DFT results

## In1 Rh4 Sn6 [I4̄2m]
vdW-DF2 results
remark: doubtful: it includes the strain energy of another functional's geometry
E_f: -0.11 eV atom⁻¹

## Al2 In1 Sc5 [I4/mcm], lutetium atom occupying a scandium lattice site (6-fold site), 1 of 20 replaced
GGA-PBEsol results
near-Fermi-level density of states (DOS, window half-width ≈ 0.4 eV): 1.065 states/eV per atom

## Ge1 Hf1 Y1 [P4/nmm], titanium atom occupying a hafnium lattice site, 1 of 8 replaced
r2SCAN+SOC results
substitution energy E_sub: -0.10 eV

## Ge1 Ir1 Mn1 Ti1 [F4̄3m]
PBEsol+DMFT results
largest long-lived d-shell local moment in the paramagnetic state: 0.077 μB
largest unscreened (instantaneous) d-shell local moment: 1.776 μB

## La5 Mg6 Sr1 [C2/m], neutral vacant magnesium site (next to 6 La, 6 Mg and 2 Sr), 24 atoms per supercell, pure elements as reference
r²SCAN results
E_f: 1.11 eV

## Al3 Co2 Ti3 [P6̄2m], (101̄0) slab, slab thickness = 5.8 Å
HSE results
near-Fermi-level density of states (DOS, window half-width ≈ 0.2 eV): 0.691 states/eV per atom

## Ag1 Mn1 Se2 [P3̄m1], (112̄0) slab, slab thickness = 7.5 Å
HSE12 results
remark: doubtful: this k-mesh is coarse for a metal
work function Φ: 5.62 eV

## Cu2 Ge2 Mg2 Y1 [R3̄m], tin atom occupying a germanium lattice site, 1 of 8 replaced
PET-OMAD-S (machine-learned potential) results
substitution energy E_sub: 0.48 eV

## fluorite-type RaF₂, (111) slab, slab thickness = 11.0 Å
GGA-PBEsol results
VBM depth below vacuum: 7.05 eV

## ordered ZnSe₀.₂Te₀.₈ [I4̄m2], (100) slab, slab thickness = 8.5 Å
HISS results
remark: doubtful: it includes the strain energy of another functional's geometry
surface energy per unit area: 0.32 J/m²

## Fe1 Ru1 Sc1 Ta1 [F4̄3m], hafnium atom occupying a tantalum lattice site, 1 of 8 replaced
OFR2 results
remark: doubtful
near-Fermi-level density of states (DOS, window half-width ≈ 0.4 eV): 0.252 states/eV per atom

## Au11 Pt1 Sr1 [P1̄], palladium atom occupying a gold lattice site (next to 11 Au, 1 Pt and 1 Sr), 1 of 22 replaced
MS-B86bl results
near-Fermi-level density of states (DOS, window half-width ≈ 0.4 eV): 0.314 states/eV per atom

## wurtzite ZnS [P63mc], Re substituting for Zn, 1 in 24
revM06 results
remark: doubtful
calculated largest spacing between adjacent energy levels near the Fermi level: 2.719 eV
lab value: undoped ZnS (2H, P63mc): band gap 3.91 eV (2 K, gap at Gamma)

## β1-Cu3Al [Fm-3m], Zr substituting for Cu (next to 8 Cu), 1 in 24
GGA-PBEsol results
remark: doubtful
substitution energy E_sub: 1.01 eV

## Cu4 P2 Sc1 [R3̄m]
HSE results
near-Fermi-level density of states (DOS, window half-width ≈ 0.2 eV): 0.131 states/eV per atom

## HfZrTi2S4Se4 [C2/m]
r2SCAN+D3(BJ) results
crystal density: 5.040 g/cm³
average nearest-neighbour interatomic distance: 2.504 angstrom
cell length a: 11.95 angstrom
length of lattice vector b: 7.177 angstrom
lattice parameter c: 8.571 angstrom
lattice angle β of the conventional cell: 133.5 deg

## Cd2 S6 Se1 Zn5 [R3m], neutral zinc-on-cadmium antisite defect (next to 4 S), 42 atoms/cell
DFT-LDA results
calculated largest spacing between adjacent energy levels near the Fermi level: 0.496 eV
calculated occupied-unoccupied gap: 0.496 eV

## Co1 Ge1 Sc2 Si1 [C2/m], (010) slab, slab thickness = 3.9 Å
DFT-LDA results
work function Φ: 4.05 eV

## Hf1 Se3 Te3 Zr2 [Cm], nanosheet, thickness of 2 layers
r2SCAN+D3(BJ) results
work function Φ: 5.02 eV

## Ba2 La1 Nb1 O6 [C2/m]
HSE results
calculated largest spacing between adjacent energy levels near the Fermi level: 4.638 eV
calculated occupied-unoccupied gap: 4.638 eV

## Ta1 Te5 [Cmcm]
optB88-vdW results
near-Fermi-level density of states (DOS, window half-width ≈ 0.4 eV): 0.479 states/eV per atom

## Ga4 Pd3 Pt1 Sr2 [P4̄m2], neutral vacant palladium site (4-fold site), 30 atoms/cell
TPSS results
near-Fermi-level density of states (DOS, window half-width ≈ 0.4 eV): 0.492 states/eV per atom

## Ir1 Sb1 Te1 [P2₁3], (001) slab, slab thickness = 6.4 Å
N12-SX results
calculated VBM–CBM gap: 0.78 eV

## Sn1 Te3 [P4/nmm], (101) slab, slab thickness = 8.3 Å
DFT-LDA results
remark: doubtful
near-Fermi-level density of states (DOS, window half-width ≈ 0.2 eV): 0.391 states/eV per atom

## Ni1 Pd1 Sn4 [P2₁/c]
r²SCAN results
shortest interatomic contact: 2.555 angstrom

## Ag1 Al1 Cd1 Te3 [Cm], cobalt atom occupying an aluminum lattice site, 1 of 6 replaced
ωB97X results
remark: doubtful: the cells may be in different spin or electronic states, so their differences needn't come from the stated change
calculated largest spacing between adjacent energy levels near the Fermi level: 3.479 eV

## C3 Hf4 [R3̄m], (112̄0) slab, slab thickness = 8.2 Å
r²SCAN results
surface energy per unit area: 3.15 J/m²

## S7 Se1 Sn2 Zr2 [Pm], nanosheet, 1 ML
r2SCAN+D3(BJ) results
electron effective mass m*: 0.37 m0

## Mn1 Ta3 [P4/mmm]
r²SCAN results
cell length a: 3.125 angstrom
lattice parameter c: 6.617 angstrom

## Hf1 N4 Ti2 [Cmcm], neutral helium in an interstitial position, 42 atoms/cell
GGA-PBEsol results
near-Fermi-level density of states (DOS, window half-width ≈ 0.4 eV): 0.106 states/eV per atom

## Hf3 S1 Se9 Zr2 [P3m1], neutral zirconium-on-hafnium antisite defect (site 1 of 3), 45 atoms per supercell, pure elements as reference
r2SCAN+D3(BJ)-ATM results
E_f: -0.06 eV

## Ir1 Nb1 [P4/mmm], aluminum atom occupying an iridium lattice site, 1 of 16 replaced
OFR2 results
near-Fermi-level density of states (DOS, window half-width ≈ 0.4 eV): 0.777 states/eV per atom